With r²SCAN+rVV10, we obtain for the reaction O-Hf(NEtMe)3* + H2 → O-HfH(NEtMe)2* + HNEtMe (co-reactant's ligand exchange; following O-H* + Hf(NEtMe)4 → O-Hf(NEtMe)3* + HNEtMe; the grafted Hf is bonded to one O and one OH of the surface) on α-cristobalite SiO2(101) with single silanols (one OH per surface Si) at 4.9 per nm² (1.63 nm² simulation cell) a ZPE correction to the activation barrier, relative to the adsorbed state of 0.07 eV, a zero-point energy correction to the transition-state energy relative to the separated reactants of 0.13 eV, a change in the pre-reaction adsorption energy on including ZPE of 0.07 eV and a ZPE contribution to the overall reaction energy, with reactants and products both at infinite separation of 0.19 eV. With r²SCAN+rVV10, we obtain for the reaction O-H* + MoO2Cl2 → O-MoO2Cl* + HCl (first ligand exchange) on hydroxylated rutile SnO2(110) with terminal OH at 4.7 nm⁻² and bridging OH at 4.7 nm⁻² (1.29 nm² simulation cell) (remark: sensitive to the slab's thickness) a ZPE correction to the activation barrier, relative to the adsorbed state of -0.21 eV, a zero-point energy correction to the transition-state energy relative to the separated reactants of -0.18 eV, a change in the pre-reaction adsorption energy on including ZPE of 0.03 eV and a ZPE contribution to the overall reaction energy, with reactants and products both at infinite separation of -0.12 eV. With r²SCAN+rVV10, we obtain for the reaction PH3(g) + H* → PH2* + H2(g) (exchange with a surface group; the two bonds swap partners) at a surface Si atom on H-passivated Si(001)-(2×1) with +3.0% biaxial in-plane strain (2.51 nm² simulation cell) a ZPE correction to the activation barrier, relative to the adsorbed state of -0.10 eV, a zero-point energy correction to the transition-state energy relative to the separated reactants of -0.05 eV, a change in the pre-reaction adsorption energy on including ZPE of 0.05 eV and a ZPE contribution to the overall reaction energy, with reactants and products both at infinite separation of -0.10 eV. With r²SCAN+rVV10, we obtain for the reaction SiHCl3(g) → SiHCl2* + Cl* (dissociative adsorption; the two halves go to the two atoms of one dimer) at whichever two nearby dimer atoms give the lowest path (bare Ge and bare Ge) on clean Si(001) 2×1 surface terminated by two atomic layers of Ge (2.36 nm² simulation cell) a ZPE correction to the activation barrier, relative to the adsorbed state of -0.02 eV, a zero-point energy correction to the transition-state energy relative to the separated reactants of -0.01 eV, a change in the pre-reaction adsorption energy on including ZPE of 0.01 eV and a ΔZPE of reaction (separated reactants → product) of 0.01 eV. Calculations on the reaction Ge2H6(g) → Ge2H5* + H* (dissociative adsorption) at the two atoms of one dimer (bare Ge and bare Ge) on clean Ge(001)-2×1 (2.56 nm² cell) with r²SCAN+rVV10 yield a ZPE correction to the activation barrier, relative to the adsorbed state of -0.07 eV, a zero-point energy correction to the transition-state energy relative to the separated reactants of -0.06 eV, a change in the pre-reaction adsorption energy on including ZPE of 0.00 eV and a ΔZPE of reaction (separated reactants → product) of 0.00 eV. Calculations on the ligand transfer O* + SO2Cl2 → O-SO2Cl* + Cl*, which hands Cl to a top Hf atom (originally bonded to 5 O) on clean surface of amorphous HfO2 (in-plane supercell area: 1.19 nm2) with r²SCAN+rVV10 (remark: one patch of a glass that a learned potential made) yield a ZPE correction to the activation energy from the adsorbed state of -0.02 eV, a zero-point energy correction to the transition-state energy, relative to the separated reactants of 0.01 eV, a ZPE contribution to the adsorption energy of the unreacted adsorbed state of 0.03 eV and a ΔZPE of reaction (separated reactants → product) of 0.06 eV. Calculations on the reaction OMe* + H* → MeOH (ligand's removal by adsorbed hydrogen; following MeOH → OMe* + H*) on Mo(110) clean surface (1.12 nm² simulation cell) with r²SCAN+rVV10 yield a zero-point energy difference between transition state and initial state of -0.06 eV and a ZPE(separated products) − ZPE(initial state) of 0.07 eV. With r²SCAN+rVV10, we obtain for the reaction Ru(chd)(CO)3 → Ru(chd)(CO)2* + CO (neutral ligand's displacement; chd = 1,3-cyclohexadiene) on NH2/NH-terminated β-Si3N4(0001) (6.0 NH2 nm⁻², 6.0 NH nm⁻²) (1.50 nm² simulation cell) a ZPE correction to the activation barrier, relative to the adsorbed state of -0.04 eV, a zero-point energy correction to the transition-state energy relative to the separated reactants of -0.04 eV, a change in the pre-reaction adsorption energy on including ZPE of 0.00 eV and a ZPE contribution to the overall reaction energy, with reactants and products both at infinite separation of -0.04 eV.